Formula; Space group; Case; Method; Remark; Result; experiment
rhombohedral AlSiCN; R3m; -; r2SCAN; -; V/N 10.4 Å³/atom; -
LaNdZr2O7; Imma; -; HSE06; 4f levels left out; theoretical direct band gap 5.38 eV; -
hexagonal Re3MoC2; P-6m2; -; r2SCAN; -; "vF (rms) 5.33 10⁵ m/s; ωp,a 4.41 eV; ωp,b 4.41 eV; ωp (E ∥ c) 3.73 eV"; -
BePt4S5; I-4m2; -; r2SCAN; -; V/N 17.8 Å³/atom; -
monoclinic Sc2OSe2; C2/m; (100) surface plane; r2SCAN+rVV10; -; surface energy γ 0.70 J m-2; -
Ca3NdO4; R-3m; -; r2SCAN; -; bulk modulus K 123 GPa; -
tetragonal SnMgRb2Te4; I-42m; -; r2SCAN+rVV10; -; bulk modulus K 20 GPa; -
tetragonal Re2PdO8; P-4; -; HSE06; -; theoretical direct band gap 3.25 eV; -
tetragonal Al8Cu3Mg2Ge2; I4/mmm; -; r2SCAN; -; "mass density 3.96 g cm⁻³; energy relative to competing phases 37 meV atom⁻¹; atomization energy per atom 3.61 eV atom⁻¹; D(EF) 0.28 per eV per atom"; -
hexagonal Ni4FeGd; P6/mmm; (30-31) surface plane; r2SCAN; -; surface energy γ 2.00 J m-2; -
monoclinic AlCo2Ge2; P2/m; -; r2SCAN+rVV10; -; "mass density 7.38 g cm⁻³; energy relative to competing phases 57 meV atom⁻¹; atomization energy per atom 4.58 eV atom⁻¹; D(EF) 0.29 per eV per atom"; -
tetragonal SnZnN2; P-4m2; -; first-order quasi-harmonic phonons in HSE06 (with r2SCAN's k-mesh correction); -; "V(300 K) from first-order QHA with HSE06 13.54 Å³/atom; degree of cancellation of the positive part of the thermal expansion by negative-γ phonon modes at 300 K with the HSE06 hybrid functional 4 %"; -
orthorhombic Na2S5; Pnma; -; r2SCAN+rVV10; -; "mass density 2.18 g cm⁻³; energy relative to competing phases -2 meV atom⁻¹; atomization energy per atom 3.14 eV atom⁻¹"; density 2.08 g/cm³
NH4F; P63mc; -; rev-vdW-DF2; -; "mass density 0.99 g cm⁻³; energy relative to competing phases -32 meV atom⁻¹"; density 1.009 g/cm³ (solid, 298 K)
monoclinic ordered SiTe0.5S1.5; P21; -; r2SCAN+rVV10; -; "BTE-calculated LTC along the a axis at 300 K using r2SCAN 0.91 W/m-K; b-axis lattice thermal conductivity at 300 K from the Boltzmann transport equation with r2SCAN 2.27 W/m-K; lattice thermal conductivity κL in the c direction at 300 K from the phonon BTE with the r2SCAN functional 3.44 W/m-K; Λ at κ_cum/κL = 0.5 (r2SCAN phonon BTE, 300 K) 27.8 nm; isotropic average of the lattice thermal conductivity tensor at 300 K without isotopic disorder (phonon Boltzmann equation, r2SCAN meta-GGA) 2.17 W/m-K; four-phonon scattering fraction for heat-carrying modes at 300 K from the Boltzmann transport equation with r2SCAN 12.9 %"; -
rhombohedral HgGe22P6H6; R-3; -; r2SCAN; -; "mass density 3.92 g cm⁻³; energy relative to competing phases 74 meV atom⁻¹; atomization energy per atom 3.37 eV atom⁻¹"; -
Na4Pd2O; P4/nmm; -; PBEsol; -; "phonon-limited resistivity along the most conductive direction at 300 K 7.67 micro-ohm cm; resistivity anisotropy ρ_max/ρ_min 25.51; ρph(77 K) from Ziman's resistivity formula 2.32 micro-ohm cm; temperature coefficient of the phonon-limited resistivity at 300 K 0.347 % per K; τ_Drude(300 K) 20.4 fs; PBEsol plasma energy 4.61 eV"; -
rhombohedral SnZrF6; R-3; -; r2SCAN+rVV10; -; magnetization M 0.00 μ_B/atom; -
tetragonal ordered TlIn0.5Ga0.5Te2; P4/nbm; -; r2SCAN+rVV10; -; heat of formation -0.45 eV atom⁻¹; -
orthorhombic NbTaTe6; Amm2; spin-orbit: if heavy; Eliashberg theory (on r2SCAN's linear response, with PBEsol's spin-orbit correction); -; "r2SCAN-based isotropic Migdal–Eliashberg critical temperature corrected for spin-orbit interaction where applicable 0.8 K; superconducting transition temperature from anisotropic Eliashberg theory in r2SCAN, including any correction for spin-orbit coupling 0.9 K; EPC constant λ (r2SCAN, SOC-corrected where applicable) 0.50; Allen-Dynes logarithmic average frequency ωln (r2SCAN, any SOC correction included) 11.0 meV; electronic heat capacity coefficient calculated with r2SCAN, after any correction for spin-orbit interaction 12.70 mJ/(mol K²); clean-limit London penetration depth (r2SCAN, with any spin-orbit correction) 86 nm"; -
cubic Rh2CdSe4; Fd-3m; -; DD-r2SCANH with spin-orbit coupling; -; theoretical band gap 0.99 eV; -
double perovskite In2MnNiO6; -; -; r2SCAN+U; -; "vertical energy gap from the conduction band edge to the next band up 0.51 eV; closest approach in energy of the top valence band to the next lower band around the VBM 0.00 eV; lowest hole effective mass in any crystal direction 1.00 m_0; hole effective mass in the heaviest direction 11.09 m_0; magnitude of the exchange splitting of the valence band edge 0.64 eV; energy separation between the highest and second-highest valence bands at the VBM k-point 0.16 eV"; -
trigonal HfS2O8; P-3m1; -; HSE06 with spin-orbit coupling where it matters, at 300 K; -; HSE06 hole DOS mass 16.14 m_0; -
Al2WSiON4; P63mc; -; r2SCAN+rVV10; -; theoretical band gap 1.38 eV; -
orthorhombic MoO3; Pmc21; -; r2SCAN+rVV10; -; magnetization M 0.00 μ_B/atom; -
monoclinic FeKS2; C2/c; -; HSE06; -; theoretical direct band gap 2.63 eV; -
tetragonal BeSi2CN2; I-4m2; (116) surface plane; r2SCAN+rVV10; -; surface energy γ 3.03 J m-2; -
CsCo2As2; I4/mmm; double counting: fixed, bands: r2scan, kelvin: 600, wavelength: 5000; r2SCAN+DMFT at 600 K with no U on the anions and a fixed double counting; -; "band gap in the paramagnetic state (DMFT optics) 0.0 eV; R(5000 nm) from DMFT 81 %; absorption coefficient at a wavelength of 5000 nm from dynamical mean-field theory 26.4 per μm; α_sol (flat surface, DMFT) 58 %; DMFT luminous transmittance of a 10 nm thick metallic film 51 %"; -
rhombohedral W2Ba3O9; R-3c; -; r2SCAN; -; theoretical band gap 3.92 eV; -
NiGaAlO4; Imma; -; r2SCAN+U+rVV10; -; "mass density 5.38 g cm⁻³; energy relative to competing phases 24 meV atom⁻¹"; -
tetragonal V2HfHgO8; I-4; -; r2SCAN+U; -; magnetization M 0.00 μ_B/atom; -
rhombohedral PbGeTe2; R3m; (11-20) surface plane; r2SCAN+rVV10; -; surface energy γ 0.43 J m-2; -